First-principles data

A Cu substitutional on Zn (Cu_Zn) in Al3GaZn2O8 (space group R-3m) (1 out of 4) was studied in DFT (PBE), where its substitution energy E_sub equals 2.6 eV.

Within MACE-MPA-0 (machine-learned potential), Hg substituting for Al (site 1 of 2) in InGa3Al2N6 (space group P3m1) (1 in 6) is found to have a substitution energy E_sub of 5.9 eV.

Within PET-OMAD-S (machine-learned potential), a Ta substitutional on Ti (Ta_Ti) in Mo2Nb3TiC3 (space group P3m1) (1 out of 4) is found to have a substitution energy E_sub of 0.1 eV.

A Mo substitutional on W (Mo_W) in TiWSi2 (space group P-6m2) (1 out of 9) was studied in DFT (PBE), where its substitution energy E_sub equals -0.4 eV.

A Ga substitutional on Zn (Ga_Zn) in Zn3V (space group Pm-3m) (1 out of 24) was studied in DFT (r2SCAN), where its substitution energy E_sub equals -0.6 eV.

Within DFT (PBE), a Sb substitutional on Zr (Sb_Zr) in ordered Hf0.5Zr0.5S2 (space group P21/m) (1 out of 4) (remark: doubtful: it includes the strain energy of another functional's geometry) is found to have a substitution energy E_sub of 4.9 eV.

Within PBEsol+D3(BJ), a N substitutional on O (N_O) in alpha-silver gallium oxide (space group R-3m) (1 out of 14) (remark: doubtful: it includes the strain energy of another functional's geometry) is found to have a substitution energy E_sub of 4.1 eV.

A Mo substitutional on Ti (Mo_Ti) in ordered Zr0.5Ti0.5Si2 (space group Amm2) (1 out of 5) was studied in PET-MAD-S 1.6 (machine-learned potential), where its substitution energy E_sub equals 1.1 eV.

Within DFT (r2SCAN), Pb substituting for Cu in MgCuP (space group Pnma) (1 in 8) is found to have a substitution energy E_sub of 3.6 eV.

Within WC, an As substitutional on S (As_S) (site 1 of 3) in ZnCd4S3Se2 (space group Cm) (1 out of 9) (remark: doubtful: it includes the strain energy of another functional's geometry) is found to have a substitution energy E_sub of 2.3 eV.

Cu substituting for Ir in IrCo3Si4 (space group R3) (1 in 4) was studied in AM05 (remark: doubtful: it includes the strain energy of another functional's geometry), where its substitution energy E_sub equals 1.4 eV.

A Ge substitutional on P (Ge_P) in sodium tetraselenophosphate (space group P-421c) (1 out of 4) was studied in AM05 (remark: doubtful: it includes the strain energy of another functional's geometry), where its substitution energy E_sub equals 0.3 eV.

Substitutional Al (Al_Ge) in germanium (space group P-3m1) (1 out of 36) was studied in PET-OMAD-S (machine-learned potential), where its substitution energy E_sub equals 0.2 eV.

Sb substituting for Se in Sc2CuS3Se (space group P-6m2) (1 in 4) was studied in DFT (LDA) (remark: doubtful: it includes the strain energy of another functional's geometry), where its substitution energy E_sub equals 2.7 eV.

An In substitutional on Cd (In_Cd) (12-fold site) in Cd13K (space group Fm-3c) (1 out of 26) was studied in DFT (PBE) (remark: doubtful: it includes the strain energy of another functional's geometry), where its substitution energy E_sub equals 0.3 eV.

A N substitutional on O (N_O) (site 2 of 4) in yttrium tantalate (space group P21) (1 out of 16) was studied in r2SCAN+D3(BJ)-ATM (remark: doubtful: it includes the strain energy of another functional's geometry), where its substitution energy E_sub equals 5.2 eV.